## Ba2TbReO6 [Fm-3m, #225]
r2SCAN results
largest sphere-integrated spin magnetic moment (4f moments omitted): 0.86 μ_B

## Ho6Co2Al [Immm, #71]
r2SCAN results
largest sphere-integrated spin magnetic moment (4f moments omitted): 0.72 μ_B

## Sm3FeAlS7 [P63, #173]
r2SCAN results
largest sphere-integrated spin magnetic moment (4f moments omitted): 3.34 μ_B
mean spin splitting ⟨ΔE_s⟩ of the filled bands (topmost 1 eV): 0.017 eV
average spin splitting within 1 eV above the conduction band minimum: 0.009 eV
E(best non-AM order) − E(best AM order): 0.0 meV per magnetic atom

## double perovskite Pr2CoTiO6
r2SCAN+U results
largest sphere-integrated spin magnetic moment (4f moments omitted): 2.60 μ_B
E(best non-AM order) − E(best AM order): -4.1 meV per magnetic atom

## Dy3FeGaS7 [P63]
r2SCAN results
largest sphere-integrated spin magnetic moment (4f moments omitted): 3.32 μ_B
mean spin splitting ⟨ΔE_s⟩ of the filled bands (topmost 1 eV): 0.018 eV
average spin splitting within 1 eV above the conduction band minimum: 0.008 eV
E(best non-AM order) − E(best AM order): 0.0 meV per magnetic atom

## SmMnB4 [Pbam]
r2SCAN results
largest sphere-integrated spin magnetic moment (4f moments omitted): 2.42 μ_B
E(best non-AM order) − E(best AM order): -3.7 meV per magnetic atom

## CsSmMnSe3 [Cmcm, #63]
r2SCAN+rVV10 results
largest sphere-integrated spin magnetic moment (4f moments omitted): 4.14 μ_B

## SmFeC2 [Amm2]
r2SCAN results
largest sphere-integrated spin magnetic moment (4f moments omitted): 1.89 μ_B

## HoCo3Cu2 [P6/mmm, #191]
r2SCAN results
largest sphere-integrated spin magnetic moment (4f moments omitted): 1.73 μ_B